Computed values

crystal & system & functional & Ta-C distance (bond that the reaction breaks) [Å] & Ta-C Mayer bond order (bond that the reaction breaks) & H-O distance (bond that the reaction breaks) [Å] & H-O Mayer bond order (bond that the reaction breaks) & Ta-O distance (bond that the reaction forms) [Å] & Ta-O Mayer bond order (bond that the reaction forms) \\
\hline
the reactant complex of the gas-phase protolysis Ta(CH3)(OH)2Cl2 + H2O → Ta(OH)3Cl2 + CH4 & singlet & ωB97X-D3(BJ) & 2.18 & 1.03 & 0.97 & 0.95 & 2.33 & 0.35 \\